{"formula": "interstitial C near the interface of amorphous SiO2 on amorphous InGaZnO4", "case": "1.4 Å into the amorphous InGaZnO4 from interface 2, bonded to 1 Ga + 2 O at charge +2, bonded to 2 O + 1 Zn at charge 0, Fermi level at the VBM of amorphous InGaZnO4, against graphite", "xc": "HSE06", "remark": "one site in one model; includes a wider rearrangement of the stack; the defect moves or rebonds away from this site; not converged with the cell's size; not checked against measurements", "defect formation energy in charge state 0 [eV]": 1.94}
{"formula": "Al(acac)(CH3)/Rh(100)", "case": "acac: acetylacetonate", "xc": "rev-vdW-DF2", "remark": "this method missed its lab check", "formation energy referenced to solid Al and gas-phase CH4, H2O and H2 [eV]": 1.38}